{"formula": "CaPtF4", "sg": "I4/mcm", "xc": "HSE06", "calculated band gap [eV]": 3.90}